Task: estimate the r2SCAN on PBEsol geometries result for In randomly substituted for Cu in cubic Cu in Fm-3m (defect-to-lattice-site ratio 25.0:100) (remark: the lattice partly rebuilt itself on relaxing; a cell changed shape, which a film might not allow).
Answer: g(EF), electronic density of states per atom at the Fermi level 0.29 states/(eV atom)

Q: What does ωB97X-D3(BJ) give for the gas-phase oxidative addition Pt(CH3)2(cod) + HBr → PtH(CH3)2(cod)Br (cod: 1,5-cyclooctadiene)?
A: The activation entropy at 298 K and 1 bar relative to the separated reactants on the singlet surface is -149.2 J/(mol K) and the change in zero-point energy on going from the free reactants to the singlet transition state is 4.5 kJ/mol.

Q: What does r2SCAN+rVV10 give for the band of the O-H stretch of weakly hydrogen-bonded OH bonded to Si (the higher in wavenumber of 2 such; 3 modes per cell) at the reacting site before the step O-H* + HfCp2Cl2 → O-Hf(C5H5)2Cl* + HCl on Q³ α-cristobalite SiO₂(101) surface (4.9 SiOH nm⁻²) (simulation cell of 1.6 nm²)?
A: The d_avg of the bonds involved in the stretching mode is 0.964 Å, the bond-projected interatomic force constant in Cartesian coordinates is 48.9 eV/Å² and the H···O hydrogen bond distance is 2.55 Å.

Q: What does HISS give for a V_O–Cl pair near the monoclinic HfO₂(001)/amorphous SiO₂ heterointerface (defect depth 0.2 Å from interface 1, host m-HfO₂) (remark: one site in one model; shallow levels aren't counted; the defect moves or rebonds away from this site; includes a wider rearrangement of the stack; its depth differs with its charge)?
A: The equilibrium defect charge state for EF at the monoclinic HfO₂ VBM is 1 e and the equilibrium charge state q for EF at the monoclinic HfO₂ CBM is -1 e.

Task: estimate the r2SCAN molecular dynamics result for one impact of a neutral 5 eV H atom on adsorbate-free MgO(100) (θ = 0°, impact parameters 1.09 Å to the topmost O and 1.11 Å to the topmost Mg, T = 0 K, depth z positive into the slab from the highest host atom, z < 0 above it) (remark: the total energy wasn't well conserved; one trajectory, not a mean).
Answer: potential energy gained by the system at time 0.3 fs -0.05 eV, potential energy gained by the system at time 2.3 fs -0.13 eV, potential energy gained by the system at time 4.3 fs -0.21 eV, potential energy gained by the system at time 6.3 fs 0.16 eV, potential energy gained by the system at time 8.6 fs 1.95 eV and potential energy gained by the system at time 11.4 fs 3.20 eV

Q: What does HSE06 give for the P(Se)-V(Se) complex in 2H-WSe₂ in P6₃/mmc (2H polytype, at the measured lattice, charge -1, C1 symmetry, local vibrational mode: the highest of 3)?
A: The harmonic wavenumber ν̃ is 382 cm-1.

Q: What does rev-vdW-DF2 on r2SCAN+rVV10 geometries give for the reaction Ge-Se + HCl → Ge-Cl + H-Se of one molecule with one Ge-Se bond in GeSe in the amorphous state (at one Ge–Se bond taken as typical, 2.43 Å long and at 104° to the leaving atom's other bond, attacked Ge coordinated to 2 Se and 1 Ge, leaving Se to 2 Ge) (remark: barely checked against measurements; a learned potential made the glass; probably about 0.2 eV too low, to judge by coupled cluster on molecules; the attacked bond doesn't fully break)?
A: The barrier height ΔE‡ relative to the infinitely separated molecule and glass is 0.84 eV and the ETS − E(lowest state of the molecule beside the bond) is 0.59 eV.

Q: What does r2SCAN ΔSCF on r2SCAN+rVV10 geometries give for a surface In atom (bonded to 5 O, and to O of the adsorbate; 1.1 Å below the adsorbate-free surface's top heavy atom) beside intact adsorbed MoO2Cl2 on bare bixbyite In2O3(111) (coverage 0.56 per nm²) (remark: its lab check passed, but had no case like this; its calibration, in a metal, may not carry over; at best metastable, as a reacted form is lower)?
A: The In 3d5/2 BE (vs. E_vac of the adsorbate-free surface, one-point calibration to experiment) is 449.90 eV.